| Crystal | Space group | Method | Result |
|---|---|---|---|
| PuIn$_{3}$ | Pm$\bar{3}$m | BEEF-vdW | near-Fermi-level density of states (DOS, window half-width ≈ 0.4 eV) 1.515 states/eV per atom; maximum site-projected spin moment 5.489 μ_B |
| Ni$_{8}$Cu | I4/mmm | r2SCAN+rVV10 | near-Fermi-level density of states (DOS, window half-width ≈ 0.4 eV) 1.163 states/eV per atom; spin polarization around the Fermi energy -74.71 %; maximum site-projected spin moment 0.778 μ_B |